DFT results

formula & symmetry & case & functional & remark & result \\
\hline
Zn$_2$Sn$_2$Sb$_3$As & #5 & n-type carriers & HSE06 with spin–orbit coupling & - & Seebeck coefficient S at T = 300 K and doping concentration 1e+18 cm⁻³ -182 μV/K; Seebeck coefficient S at T = 300 K and doping concentration 1e+19 cm⁻³ -121 μV/K; Seebeck coefficient S at T = 300 K and doping concentration 1e+20 cm⁻³ -47 μV/K \\
elpasolite Rb$_2$NaYF$_6$ & - & n-type carriers & HSE06 with spin–orbit coupling & - & Seebeck coefficient S at T = 300 K and doping concentration 1e+18 cm⁻³ -406 μV/K; Seebeck coefficient S at T = 300 K and doping concentration 1e+19 cm⁻³ -215 μV/K; Seebeck coefficient S at T = 300 K and doping concentration 1e+20 cm⁻³ -69 μV/K \\
Ir$_6$Sn$_5$B$_2$ & #189 & mobile holes (h⁺) & r²SCAN with spin–orbit coupling & The undoped crystal's own electrons and holes change the coefficient by 10 μV/K or more up to 10²¹ per cm³ at 300 K, up to 10²¹ at 600 K and up to 10²¹ at 900 K, and the second set's often at heavier doping and lower temperature too. Those values, of which some even have their sign reversed, hang on the overlap, and on giving electrons and holes the same relaxation time. r2SCAN can close a real gap. HSE06 gives these bands no gap & Seebeck coefficient S at T = 300 K and doping concentration 1e+18 cm⁻³ -4 μV/K; Seebeck coefficient S at T = 300 K and doping concentration 1e+19 cm⁻³ -4 μV/K; Seebeck coefficient S at T = 300 K and doping concentration 1e+20 cm⁻³ -4 μV/K; Seebeck coefficient S at T = 300 K and doping concentration 1e+21 cm⁻³ 7 μV/K \\
La$_3$GaO$_6$ & #36 & n-type carriers & HSE06 with spin–orbit coupling & - & Seebeck coefficient S at T = 300 K and doping concentration 1e+18 cm⁻³ -416 μV/K; Seebeck coefficient S at T = 300 K and doping concentration 1e+19 cm⁻³ -225 μV/K; Seebeck coefficient S at T = 300 K and doping concentration 1e+20 cm⁻³ -76 μV/K; Seebeck coefficient S at T = 300 K and doping concentration 1e+21 cm⁻³ -21 μV/K \\